First-principles data

Q: What does PET-OMAD-S (machine-learned potential) give for Ti2WAl3 in P2/m?
A: The highest phonon frequency at q = 0 for the cell used in the calculation is 347.1 cm-1.

Q: What does r2SCAN meta-GGA give for In₃Ga₃Sb₂As₃P in No. 8?
A: The highest phonon frequency at q = 0 for the cell used in the calculation is 327.8 cm-1 and the mixing enthalpy with respect to Cm In₃Ga₃Sb₂P₄ and Cm In₃Ga₃Sb₂As₄ is 4.796 meV atom⁻¹.

Task: estimate the PBE0 result for LiAg₂NbSe₂S₂ in No. 3.
Answer: highest phonon frequency at q = 0 for the cell used in the calculation 438.0 cm-1 and mixing enthalpy with respect to P4̄2m LiAg₂NbSe₄ and P4̄2m LiAg₂NbS₄ -2.261 meV atom⁻¹

Q: What does MACE-MPA-0 (machine-learned potential) give for RbLi₅O₆ in No. 44?
A: The highest phonon frequency at q = 0 for the cell used in the calculation is 877.2 cm-1.

Task: estimate the r2SCAN+D3(BJ)-ATM result for RbK₃Po₂ in No. 115.
Answer: highest phonon frequency at q = 0 for the cell used in the calculation 126.3 cm-1 and mixing enthalpy with respect to Fm3̄m K₂Po and Fm3̄m Rb₂Po 4.801 meV atom⁻¹

Task: estimate the r2SCAN meta-GGA result for LiAgInCl₃ in No. 44.
Answer: highest phonon frequency at q = 0 for the cell used in the calculation 342.0 cm-1

Q: What does r2SCAN meta-GGA give for HgPb₃S₂Te₂ in No. 8?
A: The highest phonon frequency at q = 0 for the cell used in the calculation is 237.8 cm-1.

Task: estimate the DFT (PBEsol) result for bismuth oxysulphide in No. 58 (at 12 GPa).
Answer: highest phonon frequency at q = 0 for the cell used in the calculation 569.8 cm-1

Task: estimate the DFT (PBEsol) result for beryllium difluoride in No. 122.
Answer: highest phonon frequency at q = 0 for the cell used in the calculation 799.6 cm-1

Q: What does DFT (PBEsol) give for Na₂HgBr₂Cl₂ in No. 65?
A: The highest phonon frequency at q = 0 for the cell used in the calculation is 194.8 cm-1.

Task: estimate the PET-OMat-S (machine-learned potential) result for La₂Pd₂ZnHgGa₄ in No. 21.
Answer: highest phonon frequency at q = 0 for the cell used in the calculation 222.8 cm-1

Q: What does rVV10 give for InTe in P-1?
A: The highest phonon frequency at q = 0 for the cell used in the calculation is 172.8 cm-1.

Task: estimate the DFT-LDA result for Ca₂HgGe in No. 139.
Answer: highest phonon frequency at q = 0 for the cell used in the calculation 223.8 cm-1

Task: estimate the DFT (PBEsol) result for Be₅ZnO₆ in No. 157.
Answer: highest phonon frequency at q = 0 for the cell used in the calculation 825.2 cm-1 and mixing enthalpy with respect to P63mc BeO and P63mc ZnO 35.91 meV atom⁻¹

Q: What does DFT-LDA give for MgZnO2 in I-42d?
A: The highest phonon frequency at q = 0 for the cell used in the calculation is 570.4 cm-1.

Task: estimate the r2SCAN meta-GGA result for Cs₂Al₂SeS₃ in No. 6.
Answer: highest phonon frequency at q = 0 for the cell used in the calculation 513.4 cm-1 and mixing enthalpy with respect to Ama2 CsAlS₂ and Ama2 CsAlSe₂ -4.087 meV atom⁻¹

Q: What does LDA+SOC give for FrCdI₃ in No. 221?
A: The highest phonon frequency at q = 0 for the cell used in the calculation is 124.7 cm-1, the Poisson's ratio (Voigt–Reuss–Hill average) is 0.310, the longitudinal sound velocity vl (polycrystalline) is 2.659 km/s, the S-wave velocity of the polycrystalline material is 1.396 km/s and the θD from elastic constants is 136.8 K.

Q: What does DFT (PBEsol) give for zinc-blende HgSe in F-43m?
A: The highest phonon frequency at q = 0 for the cell used in the calculation is 166.4 cm-1.

Task: estimate the r2SCAN+D3(BJ) result for BiPTe2IBr in Pm.
Answer: highest phonon frequency at q = 0 for the cell used in the calculation 297.2 cm-1 and mixing enthalpy with respect to Pm BiPTe₂I₂ and Pm BiPTe₂Br₂ 3.667 meV atom⁻¹

Task: estimate the HSE06 hybrid DFT result for Li₂SnGeSeS₃ in No. 8.
Answer: highest phonon frequency at q = 0 for the cell used in the calculation 390.1 cm-1

Task: estimate the DFT (PBEsol) result for SrSn4Se2S3 in Imm2.
Answer: highest phonon frequency at q = 0 for the cell used in the calculation 223.5 cm-1

Q: What does MACE-MPA-0 (machine-learned potential) give for mercury titanate in No. 148?
A: The highest phonon frequency at q = 0 for the cell used in the calculation is 624.9 cm-1.

Q: What does r2SCAN+rVV10 give for SrPb₃O₄ in No. 107?
A: The highest phonon frequency at q = 0 for the cell used in the calculation is 473.9 cm-1.

Q: What does rigid-ion Morse (force field) give for Sr₂CaMgO₄ in No. 119?
A: The highest phonon frequency at q = 0 for the cell used in the calculation is 534.7 cm-1.